formula	space group	functional	D(E) averaged from about 0.4 eV below to about 0.4 eV above E_F [states/eV per atom]
scandium nickel boride (Sc3Ni7B2)	C2/m	OFR2	0.574